First-principles data

When a gain peak (mostly the Ge-H stretch of GeH bonded to Ge and two Si) in the infrared difference spectrum (after less before, reacting groups only, field normal to the surface, 20 cm-1 line width) of the step SiH2Cl2(g) → SiHCl2* + H* (at the two atoms of one dimer (bare Ge and bare Ge)) on clean Si(001)-2×1 (2.4 nm² cell) is calculated with r2SCAN+rVV10 (remark: not checked against measurements; this method's intensities are noisy on Si and Ge, and weak ones by twofold or more; the product may have lower forms), the IR intensity gain per cell, expressed as a single line of equal peak height is 16 km/mol.